| Formula | Case | Theory | Remark | Result |
|---|---|---|---|---|
| atomic S on the Mo/Si-terminated tetragonal MoSi2(110) surface | sulfur coverage of 1.9 nm⁻², most stable position | rev-vdW-DF2 | - | S height above the topmost atoms of the clean surface 1.66 angstrom; S–Si nearest-neighbour distance 2.24 angstrom; q_Bader(S) -1.10 e |
| the transition state for diffusion of S into the Si-terminated TaSi2(10-12) surface | 1.0 S atoms/nm², between its most stable site up to 2.15 Å deep and that 2.15 to 4.3 Å deep | rev-vdW-DF2 | the saddle leads to a state with a displaced host atom | S height above the topmost atoms of the clean surface -3.67 angstrom; S–Si nearest-neighbour distance 2.19 angstrom; S–Ta nearest-neighbour distance 2.24 angstrom; q_Bader(S) -1.29 e |